First-principles data

amorphous In-Ga-Zn oxide (In:Ga:Zn = 4:1:1), O atom (bonded to 1 In and 2 Ga; to 2 In and 2 Ga without the defect; 1.73 Å from the defect) at interstitial H (charge +1; as a hydroxyl; nearest metals In at 2.4 Å, In at 2.6 Å, In at 2.7 Å, Ga at 2.8 Å and Ga at 2.8 Å) by LAK on r2SCAN geometries (remark: such values missed their lab check; a learned potential made the glass; includes a lasting rearrangement of the glass) → ¹⁷O quadrupolar coupling constant C_Q 3.97 MHz